Calculated properties

[r2SCAN] Ga-Zn-O in the amorphous phase (Ga:Zn at. ratio 2:1), Ga atom (neighbours O at 1.78, 1.87, 1.94 and 1.95 Å; nearest metal Ga at 2.84 Å; 3.63 Å from the defect) at an O vacancy (charge +2; the missing O was bonded to 3 Ga; nearest metals Ga at 2.3 Å, Ga at 2.4 Å, Ga at 2.7 Å, Zn at 2.9 Å and Ga at 3.1 Å) (remark: not checked against measurements; a learned potential made the glass; includes a lasting rearrangement of the glass; without the cell's charged background, about 0.2 eV higher per unit of positive charge; with the core hole its sign may differ): Ga 1s binding energy shift in the initial-state approximation, relative to the Ga mean in the pristine film = 1.10 eV, Ga 1s binding energy shift without final-state effects, relative to the same atom in the absence of the defect = 0.95 eV